DFT results

tetragonal Mg4SrGe2 in No. 136; r2SCAN; nearest neighbours (Mg–Ge) 2.80 Å; nearest neighbours (Sr–Ge) 3.39 Å